First-principles data

With r²SCAN, we obtain for an indium substitutional on platinum (InPt) in L11 PtCu (space group R3̄m) (1 out of 16) a unit-cell parameter a of 2.735 angstrom, a lattice parameter c of 12.74 angstrom, a mean dopant-site bond length (CN = 12) of 2.724 angstrom and a lattice volume change on a per-atom basis of 1.120 %.

With HSE06, we obtain for Fe2Te3Se (space group Pm) a unit-cell parameter a of 5.116 angstrom, a b lattice parameter of 3.834 angstrom and a lattice parameter c of 6.152 angstrom.

With r²SCAN+D3(BJ), we obtain for Cl substituting for O (2-fold site) in CuSiO3 (space group Pmma) (1 in 18) (remark: not the ground state) a unit-cell parameter a of 8.722 angstrom, a b lattice parameter of 2.883 angstrom, a lattice parameter c of 4.771 angstrom, a mean dopant-site bond length (CN = 2) of 2.181 angstrom and a lattice volume change on a per-atom basis of 6.726 %.

Calculations on Fe substituting for Co (site 2 of 2) in RhCo2Ni3Al6 (space group Amm2) (1 in 4) with r²SCAN yield a unit-cell parameter a of 2.870 angstrom, a b lattice parameter of 5.720 angstrom, a lattice parameter c of 17.34 angstrom, a mean dopant-site bond length (CN = 8) of 2.445 angstrom and a lattice volume change on a per-atom basis of 0.007 %.

Calculations on CaCrNiAs2 (space group I-4m2) with r²SCAN (remark: doubtful) yield a unit-cell parameter a of 3.880 angstrom and a lattice parameter c of 12.14 angstrom.

With r²SCAN, we obtain for a cobalt substitutional on lithium (CoLi) in LiCaGaN₂ (space group P2₁/c) (12.5% Co doping) a unit-cell parameter a of 5.811 angstrom, a b lattice parameter of 6.899 angstrom, a lattice parameter c of 5.876 angstrom, a mean dopant-site bond length (CN = 7) of 2.329 angstrom and a lattice volume change on a per-atom basis of 0.551 %.

Calculations on La₂ScPd₄Sb₃ (space group P4̄m2) with r²SCAN yield a unit-cell parameter a of 4.479 angstrom and a lattice parameter c of 11.32 angstrom.

Calculations on a germanium substitutional on antimony (GeSb) in Al₃PAsSb (space group P3m1) (+2.4% biaxial strain in the (0001) plane (indexed on the ordered cell), 1 in 4) with PBEsol yield a unit-cell parameter a of 4.175 angstrom, a lattice parameter c of 9.868 angstrom, a mean dopant-site bond length (CN = 4) of 2.479 angstrom and a lattice volume change on a per-atom basis of -0.296 %.

With r²SCAN, we obtain for a tellurium substitutional on sulfur (TeS) in Y₅Se₅S₂ (space group C2/m) (1 out of 6) a unit-cell parameter a of 13.30 angstrom, a b lattice parameter of 3.955 angstrom, a lattice parameter c of 12.04 angstrom, a mean dopant-site bond length (CN = 4) of 2.991 angstrom and a lattice volume change on a per-atom basis of 1.770 %.

Calculations on CrFe5Al4 (space group P4/mmm) with PBEsol yield a unit-cell parameter a of 2.811 angstrom, a lattice parameter c of 14.26 angstrom, a crystallographic density Dx of 6.471 g cm⁻³, an average nearest-neighbor distance ⟨dNN⟩ of 2.427 angstrom and a shortest interatomic contact of 2.390 angstrom.

Calculations on a palladium substitutional on silver (PdAg) (next to 5 Ag, 4 Au and 3 In) in Au₂Ag₃In₂ (space group C2/m) (1 out of 12) with r²SCAN yield a unit-cell parameter a of 9.749 angstrom, a b lattice parameter of 4.070 angstrom, a lattice parameter c of 6.609 angstrom, a mean dopant-site bond length (CN = 12) of 2.948 angstrom and a lattice volume change on a per-atom basis of -1.107 %.

Calculations on Si substituting for C in Mn4C (space group Pm-3m) (1 in 7) with r²SCAN yield a unit-cell parameter a of 4.087 angstrom, a mean dopant-site bond length (CN = 6) of 2.310 angstrom and a lattice volume change on a per-atom basis of 11.94 %.

Calculations on a vanadium substitutional on molybdenum in Mg₂Mo₃O₈ (space group P6₃mc) (1 out of 6) with r²SCAN (remark: doubtful: the cells may differ in a second way, such as a distortion that only some of them made, so their differences needn't come from the stated change) yield a unit-cell parameter a of 5.752 angstrom, a lattice parameter c of 10.06 angstrom, a mean dopant-site bond length (CN = 6) of 1.973 angstrom and a lattice volume change on a per-atom basis of -3.118 %.

With r²SCAN, we obtain for Te substituting for Sn in LiNbO3-type ZnSnO3 (space group R3c) (1 in 8) a unit-cell parameter a of 5.298 angstrom, a lattice parameter c of 14.07 angstrom, a mean dopant-site bond length (CN = 6) of 2.150 angstrom and a lattice volume change on a per-atom basis of 1.432 %.

With r²SCAN, we obtain for Ta₂IrAl₃ (space group P6₃/mmc) a unit-cell parameter a of 5.130 angstrom and a lattice parameter c of 8.028 angstrom.

With r²SCAN, we obtain for a nitrogen substitutional on oxygen (NO) in SrHOBr (space group P6₃mc) (1 out of 8) a unit-cell parameter a of 4.207 angstrom, a lattice parameter c of 10.59 angstrom, an average distance from the dopant site to its nearest neighbor of 1.027 angstrom and a lattice volume change on a per-atom basis of 0.632 %.